Simulation summary

[r²SCAN-D4//ωB97X-D3(BJ)] gas-phase dissociative ionization e⁻ + AlCl3(NMe3) → AlCl2(NMe3)⁺ + Cl + 2 e⁻ (remark: not checked against measurements): thermodynamic threshold (T = 0 K) = 11.19 eV
[LAK on r²SCAN geometries] In-Ga-Zn oxide (amorphous, 1:3:2 metal atomic ratio), Zn atom (with a share of the trapped electrons; neighbours O at 1.98, 2.04 and 2.19 Å; nearest metal Ga at 2.37 Å; 2.45 Å from the defect) at interstitial H (charge -1; as a hydroxyl; nearest metals Ga at 2.3 Å, Zn at 2.5 Å, Ga at 2.8 Å, Zn at 2.8 Å and Ga at 2.9 Å) (remark: such values missed their lab check; a learned potential made the glass; metals trap two of the electrons, and in HSE06 such forms are almost never as stable as charge +1): C_Q (e²qQ/h) of ⁶⁷Zn = 23.6 MHz, quadrupole asymmetry parameter η = 0.73
[PBEsol on HSE06 geometries] monoclinic HfO2 (P21/c), F-C pair (F_i–C_O), charge 0, spin 1/2, on the O site with 3 Hf at a mean 2.08 Å, about C1 symmetry, nucleus: O with 1 C at 1.44 Å and 3 Hf at 2.11 to 2.21 Å, 1.44 Å from the atom with the most spin (remark: a lower, rearranged state exists): a_iso(¹⁷O) = -7.65 MHz, A_dip(¹⁷O) (A∥ = A_iso + 2A_dip) = -18.1 MHz, ¹⁷O nuclear quadrupole coupling e²Qq/h = -5.99 MHz, atomic spin population (Voronoi partitioning) = 0.110 electrons
[B2GP-PLYP-D3(BJ)//ωB97X-D3(BJ)] gas-phase dissociative electron attachment e⁻ + ZrF3(NMe2) → ZrF3 + NMe2⁻ (remark: not checked against measurements): thermodynamic threshold (T = 0 K) = 3.50 eV
[LDA] polar orthorhombic (Pca21) Hf0.25Zr0.75O2, stress-free, one quasi-random Zr24Hf8O64 cell, uniform polarization reversal through the tetragonal structure (remark: not checked against measurements): polarization reversal barrier = 47.3 meV per formula unit, c-axis spontaneous polarization, half the polarization change on switching = 56.5 μC/cm²
[r²SCAN-D4//ωB97X-D3(BJ)] capture of a free electron by vapor-phase GeCl2(CO) with dissociation to GeCl2⁻ + CO (remark: not checked against measurements): thermodynamic threshold (T = 0 K) = -1.39 eV
[LAK on r²SCAN geometries] amorphous InGaZnO4 (cooled at 270 K/ps), H atom (of a hydroxyl; nearest O at 0.977 and 2.14 Å; its O has In at 2.10 Å (which has 6 O), In at 2.13 Å (5 O)) at an O vacancy holding two H (charge +2; as one H on metal and a hydroxyl; the missing O was bonded to 3 Zn; nearest metals Zn at 1.8 Å, Zn at 2.2 Å, Zn at 2.5 Å, Zn at 3.2 Å and In at 3.7 Å) (remark: such values missed their lab check, which had only other elements; a learned potential made the glass): quadrupolar coupling C_Q(²H) = 0.262 MHz, quadrupole asymmetry parameter η = 0.07
[RPBE] volume diffusion of Co in BCC Nb (remark: the same calculation in r2SCAN missed its lab check): Arrhenius activation energy for diffusion, including any point-defect formation term = 2.07 eV
[PBE0-D3(BJ)/SMD//B3LYP-D4] Si-Si bond oxidation by H2O2 in water (silicon cluster model SiH2(OH)-SiH(SiH3)2), reactants plus 3 explicit H2O, etchant conc. 1 M, multistep oxidative route (remark: this method missed its lab check): ΔG of the reactant complex vs. separated reactants (25 °C) = 20.9 kJ mol⁻¹, ΔG of the first intermediate (adduct) vs. separated reactants at 25 °C = 65.4 kJ mol⁻¹, relative Gibbs energy of TS2 (2 H transfers, 25 °C, separated reactants = 0) = 67.5 kJ mol⁻¹, ΔG(IM2) relative to isolated reactants (adduct, T = 25 °C) = 43.1 kJ mol⁻¹, Gibbs energy of the third transition state relative to the separated reactants (Si-O forms, Si-Si breaks, O-O breaks and H transfer, 25 °C) = 74.6 kJ/mol, free energy of the product complex with respect to the isolated reactants at 25 °C = -474.3 kJ mol⁻¹
[r²SCAN+rVV10] scandium-doped wurtzite GaN (16.7% of cation sites), (0001) film, biaxial strain ε = +3%, one Ga40Sc8N48 quasirandom cell, no domain walls (remark: this method missed its lab check): piezoelectric strain coefficient d33,f of a clamped thin film, normal to the film plane = 7.70 pm/V
[rev-vdW-DF2] atomic H adsorbed on Ni/Si-terminated NiSi(111) precovered with 2.6 H per nm², surface cell area 1.54 nm² (remark: the layer rearranges into a higher form than its reference, and a lower one may exist): net adsorbate charge (Bader partitioning of the electron density) = -0.62 e, adsorbate-induced work function change = 0.00 eV, largest harmonic frequency of the adsorbed species = 2037 cm⁻¹
[harmonic transition-state theory on RPBE//rev-vdW-DF2] the reaction SiBrI2* → SiI2* + Br* on Si-terminated TaSi2(10-12): lg(k_fwd/s⁻¹) at 200 °C = 9.6, lg(k_fwd/s⁻¹) at 300 °C = 10.1, lg(k_fwd/s⁻¹) at 400 °C = 10.4, common logarithm of the rate constant of the back reaction in s⁻¹ per site, at 300 °C and unit coverages = 8.2
[ωB97M-V/SMD//B3LYP-D4 with 12 explicit outer waters] reaction of [WO2(OH)2(H2O)2] with C4H6O5 in water to give [WO(C4H4O5)(OH)2] and 3 H2O, ligand, in any protonation state: L-malate (remark: not checked against measurements, and ωB97M-V/SMD's mean absolute error on binding constants is 1.8 log units): log K value for the reaction at 25 °C = 4.9, standard Gibbs free energy of reaction at 25 °C = -28.2 kJ mol⁻¹
[HSE06] monoclinic ZrO2, Co dopant on a Zr site (Co_Zr) (remark: less sure for a partly filled d or f shell; the host's gap may be too narrow; this method missed its lab check): (2+/1-) level relative to the valence band maximum = 0.96 eV, (2+/1-) level's depth below the conduction band minimum = 4.31 eV, (1-/2-) level relative to the valence band maximum = 2.08 eV, (1-/2-) level's depth below the conduction band minimum = 3.19 eV
[transition-state theory on HSE06-D3(BJ)//r²SCAN+rVV10] mono-Cl-terminated Si(100)-(2×1) (one Cl bonded to each dimer atom), etch step (*Si)GeCl3 + Cl(g) → *Si• + GeCl4(g) (Cl• breaking the last Ge-Si back bond, from the Ge side; once the site has reacted with 2 Cl2; Ge in place of the reacting Si atom), 1.18 nm² surface cell (remark: this method missed its lab check on barriers; a lower path may exist; includes the strain of a crowded layer; semilocal DFT tends to lower or remove radicals' barriers; without the halogen atom's spin-orbit coupling): log10 of the rate per empty site in s⁻¹ for gas-phase reactant at 1 Torr crossing the barrier at 25 °C = -0.4, log10 of the rate per empty site in s⁻¹ for gas-phase reactant at 1 Torr crossing the barrier at 250 °C = 1.6, log10 of the rate per empty site in s⁻¹ for gas-phase reactant at 1 Torr crossing the barrier at 600 °C = 2.7
[PBEsol ΔSCF on r²SCAN+rVV10 geometries] SiO2(101) (α-cristobalite, single SiOH: 4.9 nm⁻²), C atom (in C2H6GaO; bonded to 2 H, C and Ga) of the adsorbed product of the step O-GaEt2* + H2O → O-GaEt(OH)* + C2H6 (earlier: GaEt3 binds at O-H and loses Et as C2H6), 0.61 nm⁻² coverage (remark: its lab check passed, but had no case like this; the product may have lower forms): carbon 1s ionisation energy referred to the adsorbate-free surface's vacuum level after calibration against a single measured line = 290.08 eV
[r²SCAN] the 180° domain wall on (10-10) in wurtzite BN, the zigzag inversion boundary IDB*, at -2% biaxial strain across the polar axis (remark: not checked against measurements; the path didn't fully converge): domain-wall sideways-motion barrier per unit area (entire wall advancing one step) = 1668.5 mJ/m²
[scalar-relativistic r²SCAN] zinc–germanium neutral-atom pair in isolation, for the lowest state found, signed by the polarity of the germanium end: electric dipole moment μ(r = 1.2 Å) = 0.03 D, electric dipole moment μ(r = 1.3 Å) = -0.30 D, electric dipole moment μ(r = 1.4 Å) = -0.59 D, electric dipole moment μ(r = 1.5 Å) = -0.84 D, electric dipole moment μ(r = 1.6 Å) = -1.06 D, electric dipole moment μ(r = 1.8 Å) = -1.40 D
[CCSD(T)//ωB97X-D3(BJ)] gaseous S(OH), name: hydroxosulfur (remark: not checked against measurements): ionisation energy (vertical) = 9.61 eV, adiabatic ionization energy = 9.44 eV, electron affinity at the fixed neutral geometry = 1.34 eV, adiabatic electron affinity EA_ad = 1.60 eV, anion vertical electron detachment energy (VEDE) = 1.77 eV
[HISS + transition-state theory with a kT/h prefactor] a regular O atom near the interface of amorphous HfO2 on amorphous InGaZn4O7, 1.8 Å into the amorphous HfO2 from interface 1, total charge +1, reaction: O-H → H on another O, sought towards the channel's middle (remark: one path at one site in one model; not checked against measurements): base-10 logarithm of the zero-point-corrected forward rate in s⁻¹ at 125 °C = 9.1, base-10 logarithm of the zero-point-corrected forward rate in s⁻¹ at 400 °C = 10.9, log10 of the ZPE-corrected reverse rate constant in s⁻¹ at 125 °C = 8.1, log10 of the ZPE-corrected reverse rate constant in s⁻¹ at 400 °C = 10.3
[r²SCAN+rVV10] ZrCp2Cl2 adsorbed on hydroxylated α-Al2O3(0001), with 15.3 bridging OH per nm², coverage 0.73 per nm², intact: shortest H···Cl hydrogen-bond distance (surface O-H donor) = 2.33 Å, maximum adsorption-induced Zr–Cl bond length change = 0.039 Å, maximum adsorption-induced Zr–C bond length change = -0.033 Å, largest adsorption-induced change in C-C bond length = 0.014 Å
[LDA] a 5-layer stack of WS2 in AbA CaC AbA CaC AcA stacking, sites lettered from the bottom, anions in capitals (remark: not checked against measurements): interlayer distance between the facing atomic planes of layers 1 and 2 from the bottom = 2.939 Å, interlayer distance between the facing atomic planes of layers 2 and 3 from the bottom = 2.942 Å, interlayer distance between the facing atomic planes of layers 3 and 4 from the bottom = 2.942 Å, interlayer distance between the facing atomic planes of layers 4 and 5 from the bottom = 2.949 Å
[optB88-vdW//rev-vdW-DF2] Al(CH3CH(CH2)CH3)3Cl* + Ti(CH3)Cl2* → Al(CH3CH(CH2)CH3)2Cl* + Ti(CH3CH(CH2)CH3)(CH3)Cl2* on the Al-terminated Al3Ti(110) surface (remark: this method puts whole depositions too far uphill): reaction energy for separately adsorbed reactants and products = -0.42 eV
[PBE0-D3(BJ)//ωB97X-D3(BJ)] gas-phase ion-pair formation e⁻ + SiMe(NH2)2 → Si(NH2)2⁺ + CH3⁻ + e⁻ (remark: not checked against measurements): thermodynamic threshold (T = 0 K) = 9.92 eV
[r²SCAN] Co (Si site) at the Si-term. CoSi2(111)/Si-term. 3C-SiC(111) coincidence interface, Si replaced by an antisite 2.3 Å from the interface, coverage one antisite per 1.10 nm², 9 and 13 surface cells matched, relative rotation 13.9°, SiC strained 1.5% and 1.5% (remark: not checked against measurements; an idealized interface, with no sites tried inside the SiC): E_seg relative to a substitutional site in bulk CoSi2 (negative if bound) = -0.29 eV
[TASK on r²SCAN geometries] Zn-doped GaAs (F-43m, 6.9×10²⁰ cm⁻³, 3.12% of Ga sites substituted), periodically doped with neutral impurities, r2SCAN cell parameters from before doping, excluding SOC (remark: not checked against measurements): energy of the VBM above the Fermi level for the undoped host at the same hole concentration, assuming rigid bands = 0.236 eV, Fermi-level DOS of the undoped crystal in the rigid-band approximation (RBA) at the same hole density p = 4.6e+21 per eV per cm³
[LDA] AbA BcB-stacked MoSe2 bilayer at 0° twist, ε_biaxial = -1%, registry given bottom first, anions in caps (remark: not checked against measurements): valence band edge Ev relative to the vacuum above the top surface = -5.426 eV, conduction band edge Ec relative to the vacuum level on the upper side = -4.244 eV
[PBEsol ΔSCF on r²SCAN+rVV10 geometries] O(2×2)/Ru(0001) surface with hcp-site O at 1/4 ML coverage, Ru atom (in O2Ru; bonded to 2 O, and to 2 Ru of the surface) of reacted RuO4 (split into O2Ru (on Ru) and 2 × O (on Ru)), 0.99 nm⁻² coverage (remark: not checked against measurements; other products may be lower; less sure for a transition metal in a compound): EB(Ru 3d5/2) + Φ(adsorbate-free surface) − EB(Ru 3d5/2 of Ru bonded to 4 O in gas-phase RuO4) = -8.56 eV
[r²SCAN] hexagonal ZnO (P63mc) in which Ge substitutes for 1.39% of the Zn (dopant concentration 5.9×10²⁰ cm⁻³), periodically doped with neutral impurities, r2SCAN cell parameters from before doping, excluding SOC (remark: not checked against measurements): Fermi level relative to the conduction band minimum in the rigid-band model of the undoped host with the same number of electrons = 1.216 eV, N(EF) of the undoped host with rigid bands filled to the same electron concentration = 2e+21 per eV per cm³
[rev-vdW-DF2] decomposition of adsorbed MoO(HCl)NCl to adsorbed MoONCl and HCl over the Mo/N-terminated (001) surface of β-Mo2N (remark: this method missed its lab check; a bond is so stretched that an adsorbate may be little more than its pieces): reaction barrier measured from the adsorbed reactant = 0.34 eV
[ωB97M-V//PBE0-D3(BJ)] gas-phase reaction CoCp(vtms)(CO) → CoCp(CO) + SiMe3(vinyl), vtms: vinyltrimethylsilane (remark: this method missed its lab check; unsure, as CCSD(T) disagrees): bond dissociation energy at 298 K (as an enthalpy) = 88.4 kJ mol⁻¹, ΔG (298 K, 1 bar) = 25 kJ mol⁻¹, ΔG (500 K, 1 bar) = -19 kJ mol⁻¹, ΔG (700 K, 1 bar) = -63 kJ mol⁻¹
[RPBE//rev-vdW-DF2] the reaction SiCH3* → CH3* + Si* on W(110): reaction barrier measured from the adsorbed reactant = 1.41 eV